Co2 Cu5 Ni3 Pt6 (space group C2, no. 5) was studied in PBEsol (remark: doubtful: it relaxed to a cell whose proportions differ from the given one's by over 8%), where its magnetic moment equals 0.40 μB per atom.

Within r²SCAN, Co2 Ta1 (space group Fd$\bar{3}$m, no. 227) is found to have a magnetic moment of 1.01 μB per atom.

LiCe2O3H (space group Immm) was studied in r²SCAN, where its magnetic moment equals 0.26 μB per atom.

Within rev-vdW-DF2, a sheet of TiMnSe4 (space group C2/m) (1 layer) is found to have a magnetic moment of 0.42 μB per atom.

Ga1 Mn1 Si1(101) surface (space group I4/mmm, no. 139) (thickness t = 8.7 Å) was studied in HSE06, where its magnetic moment equals 0.57 μB per atom.

Fe4 Pt5 V1 (space group P4/mmm, no. 123) was studied in r²SCAN (remark: doubtful), where its magnetic moment equals 1.38 μB per atom.

Within PBEsol, Fe1 S4 V4 (space group I4/m, no. 87) is found to have a magnetic moment of 0.21 μB per atom.

A slab cut parallel to the (001) plane of Rb1 Se2 Ti1 (film thickness ~8 Å, plane indexed on the ordered lattice) was studied in SCAN+rVV10, where its magnetic moment equals 0.25 μB per atom.

Within r²SCAN, Fe4 Ge1(110) surface (space group I4/m, no. 87) (thickness t = 8.7 Å) is found to have a magnetic moment of 2.07 μB per atom.

Co1 Cu2 O2 S2 Sr2(100) surface (space group I4/mmm, no. 139) (thickness t = 5.7 Å) was studied in r²SCAN, where its magnetic moment equals 0.32 μB per atom.

Co1 Ni3 Ru2(11$\bar{2}$0) surface (space group P3m1, no. 156) (thickness t = 6.5 Å) was studied in r²SCAN, where its magnetic moment equals 0.79 μB per atom.

Within HSE06, Cs1 S1 Se2 V1(010) surface (space group P$\bar{1}$, no. 2) (thickness t = 19.7 Å) is found to have a magnetic moment of 0.27 μB per atom.

Within PBEsol+U+SOC, Cs1 Gd1 Te4(100) surface (space group P4/nbm, no. 125) (thickness t = 6.8 Å) is found to have a magnetic moment of 1.16 μB per atom.

Within r²SCAN, F3 In1 Mn1(010) surface (space group Ama2, no. 40) (thickness t = 13.5 Å) (remark: not the ground state) is found to have a magnetic moment of 1.00 μB per atom.

Within PBEsol, Ba3 Fe1 O6 Sb2 (space group P$\bar{3}$m1, no. 164) (remark: not the ground state) is found to have a magnetic moment of 0.34 μB per atom.

Mn1 Si2 (space group I4/mmm, no. 139) was studied in LDA (VWN), where its magnetic moment equals 0.29 μB per atom.